Simulation summary

1. Hf6MoAl (I4/mmm): MACE-MPA-0 (machine-learned potential) elastic stiffness constant C44 73.50 GPa, Voigt-Reuss-Hill Poisson ratio ν_VRH 0.341, longitudinal sound velocity vl (polycrystalline) 3.900 km s⁻¹, transverse sound velocity vt of the polycrystalline aggregate 1.916 km s⁻¹, θD^el 234.9 K
2. Sc5P4O (I4): MACE-MPA-0 (machine-learned potential) elastic stiffness constant C44 55.60 GPa, Voigt-Reuss-Hill Poisson ratio ν_VRH 0.178
3. AgAlS2 (P3m1): PET-OMAD-S (machine-learned potential) elastic stiffness constant C44 14.83 GPa, Voigt-Reuss-Hill Poisson ratio ν_VRH 0.363, longitudinal sound velocity vl (polycrystalline) 5.091 km s⁻¹, transverse sound velocity vt of the polycrystalline aggregate 2.361 km s⁻¹, θD^el 302.8 K
4. BaSr2Al2SnO9 (P-3m1): MACE-MPA-0 (machine-learned potential) elastic stiffness constant C44 69.34 GPa, highest Γ-point phonon frequency of the simulation cell 685.6 1/cm, excess enthalpy over a mechanical mixture of P-3m1 Sr3Al2SnO9 and P-3m1 Ba3Al2SnO9 7.944 meV per atom, Voigt-Reuss-Hill Poisson ratio ν_VRH 0.292, longitudinal sound velocity vl (polycrystalline) 6.596 km s⁻¹, transverse sound velocity vt of the polycrystalline aggregate 3.574 km s⁻¹